Simulation summary

r2SCAN meta-GGA predicts that Hf2IrGa3 (R-3m) has an a-axis lattice constant of 5.187 Å, a unit-cell edge length c of 12.65 Å, a mass density of 12.82 g/cm³, a mean nearest-neighbour (NN) spacing of 2.721 Å and a mean Hf–neighbor distance (16 nearest neighbors) of 3.071 Å.
HSEsol predicts that a Pb4SnSe2Te3(100) slab (No. 107) (4.4 Å film) has an ionisation energy of 5.08 eV.
r²SCAN+rVV10 predicts that a (001) slab of cobalt germanide (Co2Ge) (No. 129) (17.5 Å film) has a net spin moment of 0.85 μB/atom.
HSEsol gives a (100) slab of V4Pd intermetallic (No. 69) (9.2 Å film) a calculated band-gap energy of 0.00 eV.
vdW-DF-C09 predicts that barium gold copper arsenide (Ba2AuCuAs2) (No. 187) (remark: doubtful: it includes the strain energy of another functional's geometry) has a formation energy from the elements of -0.90 eV atom⁻¹.
HSE06 hybrid DFT gives a neutral O interstitial defect in Ni5Ga6 intermetallic (No. 12) (33-atom cell) a density of states within about 0.4 eV of the Fermi energy of 0.282 states/eV per atom.
r2SCAN meta-GGA predicts that La6P5S (No. 12) has an a-axis lattice constant of 7.396 Å, a cell length b of 12.81 Å, a unit-cell edge length c of 7.398 Å, a mass density of 5.127 g/cm³, a mean nearest-neighbour (NN) spacing of 3.004 Å and a lattice angle β of the conventional cell of 109.5 degrees.
r2SCAN meta-GGA gives a (110) slab of AlY intermetallic (No. 221) (15.1 Å film) a density of states within about 0.2 eV of the Fermi energy of 0.433 states/eV per atom.
r²SCAN+SOC gives the neutral Ir vacancy (site 1 of 3) in lanthanum iridium boride (La2Ir5B4) (No. 69) (33-atom cell, from the pure elements) (remark: doubtful: it includes the strain energy of another functional's geometry) a formation energy E_f of 3.70 eV.
r²SCAN+D3(BJ)-ATM predicts that the neutral P vacancy (site 4 of 4) in ordered In0.875Ga0.125P (No. 42) (32-atom cell, from the pure elements) has a formation energy E_f of 2.87 eV.
MACE-MPA-0 (machine-learned potential) predicts that TiCr5Si2 (P-4m2) has a V/N of 12.0 Å³/atom.
HSE06 hybrid DFT gives a Fe dopant on a Ti site in hafnium titanium indium nitride (HfTiInN) (No. 164) (1 in 8) a density of states within about 0.4 eV of the Fermi energy of 0.285 states/eV per atom, a spin polarisation of the electronic states near the Fermi level of 2.00 %, a net spin magnetization integrated over the cell of 3.069 Bohr magnetons and a largest local magnetic moment (spin contribution) of 3.122 Bohr magnetons.
HSE06 hybrid DFT predicts that Pt2GeSi2 (No. 11) has a density of states within about 0.2 eV of the Fermi energy of 0.256 states/eV per atom.
MEAM (force field) predicts that Mn3Fe9Co2Ni intermetallic (No. 8) has a bulk modulus of 171 GPa.
r2SCAN meta-GGA gives the (100) surface of Co2NiAgAl4 (Cmmm) (6.0 Å film) a surface energy γ of 1.84 J/m².
PBEsol+SOC gives the (100) surface of YbMn2Ge2 (I4/mmm) (7.8 Å film) a surface energy γ of 1.73 J/m².
HSE06 hybrid DFT predicts that an In2AlAs2Sb(100) slab (No. 119) (8.6 Å film) has a mean nearest-neighbour (NN) spacing of 2.577 Å, a film thickness t from the outermost nuclear positions of 7.189 Å and a smallest interatomic separation of 2.432 Å.
r2SCAN meta-GGA predicts that a (110) slab of Co2ZnAl3 intermetallic (No. 123) (4.0 Å film) has a surface energy γ of 1.60 J/m².
r²SCAN+D3(BJ)-ATM gives an ordered Hg0.5Zn0.5S(010) slab (No. 26) (20.7 Å film) an ionisation energy of 5.90 eV.
HSE06 hybrid DFT gives ordered Cd0.125Zn0.875O (No. 156) a calculated largest energy gap near the Fermi level of 1.785 eV and a calculated energy of the lowest unoccupied state relative to the highest occupied state of 1.785 eV.
SCAN+rVV10 gives neutral antisite Ru on the Fe sublattice in magnesium ruthenium iron oxide (Mg2RuFeO6) (No. 146) (40-atom cell) (remark: doubtful) a net spin magnetization integrated over the cell of 28 Bohr magnetons.
r²SCAN+rVV10 gives the neutral Sb vacancy (site 1 of 4) in Sb8Se3 (No. 12) (44-atom cell) a density of states within about 0.4 eV of the Fermi energy of 0.217 states/eV per atom.
HSE06+D3(BJ) predicts that TiSn2S4Te2 (Cm) has a V/N of 24.5 Å³/atom.
r2SCAN meta-GGA predicts that gold mercury sulfide (AuHgS) (No. 12) (remark: doubtful) has a hole effective mass mh* harmonically averaged over directions of 0.400 mₑ.